DFT results

formula  symmetry  experiment  theory  remark  theoretical band gap E_g [eV]
SnFe2CdAg4O8  No. 12  -  DFT-HSE06  -  2.07
magnesium manganese oxide (MgMnO2)  No. 122  -  r2SCAN+U  -  2.07
copper aluminum oxide (Cu2Al2O5)  No. 13  -  DFT-r2SCAN  -  1.25
Sn2Sb2O5  No. 36  -  r2SCAN+rVV10  -  0.00
double perovskite InCs2SbCl6  -  -  DFT-r2SCAN  -  0.75
yttrium molybdenum aluminum carbide (YMoAlC)  No. 11  -  DFT-r2SCAN  -  0.00
strontium silver oxide (SrAg2O2)  No. 141  -  r2SCANh  -  2.53
indium molybdenum nitride (InMo3N5)  No. 38  -  DFT-r2SCAN  -  0.00
ZnBaSb2O5  No. 15  -  DFT-r2SCAN  -  2.28
intermetallic ZrZn11  No. 221  -  DFT-r2SCAN  -  0.00
lanthanum indium oxide (La3InO6)  No. 146  -  DFT-HSE06  -  4.96
manganese zirconium oxide (MnZrO4)  No. 109  -  DFT-r2SCAN  -  1.59
indium telluride (InTe2)  No. 9  -  r2SCAN+rVV10  -  0.61
tantalum nickel carbide (Ta5Ni2C5)  No. 139  -  DFT-r2SCAN  -  0.00
TlRb2CsAt4  No. 166  -  r2SCAN+rVV10  -  2.88
AlInTeSe  No. 160  -  DFT-HSE06  -  0.97
CdK4SF4  No. 139  -  DFT-r2SCAN  -  0.46
lithium fluoride (LiF)  No. 194  LiF (Fm-3m): band gap = 13.7 eV (single crystal, optical absorption)  DFT-HSE06  -  11.53
francium dysprosium aluminum oxide (FrDy2AlO5)  No. 155  -  r2SCAN+rVV10  4f levels left out  4.57
MgSO3·5H2O  No. 1  -  DFT-HSE06  -  6.41
gallium titanium tantalum oxide (GaTiTaO6)  No. 113  -  r2SCANh  -  3.89
LaYNiS5  C2/m  -  r2SCAN+rVV10  -  0.00
silver metasilicate (Ag2SiO3)  No. 36  -  DFT-HSE06  -  1.71
Fe14O21·2H2O  C2  -  r2SCAN+U+rVV10  -  2.31